First-principles data

[r²SCAN+rVV10] bare TiN(100), reaction SiMe2(C2H4CF3)(NMe2) → C7H15F3NSi* + H* (by C-H scission, on the surface's metal atoms; SiMe2(C2H4CF3)(NMe2) = (dimethylamino)dimethyl(3,3,3-trifluoropropyl)silane), 1.16 nm² cell: Bader charge of the reacting Ti atom at the transition state = 1.84 e, Bader charge of the reacting C atom at the transition state = -1.10 e, Bader charge of the reacting H atom at the transition state = -0.20 e